Computed values

We ran r²SCAN+rVV10 on C10H12FeN6O2PdS4(011) surface (P-1) (outermost layer C, subsurface H) and found that its magnetization integrated within the sphere around each topmost Fe atom is 3.54 Bohr magnetons.

We ran r²SCAN on Mn2Co4GaSi(0001) surface (R-3m) (outermost layer half a layer of Ga, subsurface Co) and found that its magnetization integrated within the sphere around each topmost Co atom is 1.55 Bohr magnetons and its magnetization integrated within the sphere around each topmost Mn atom is 3.17 Bohr magnetons.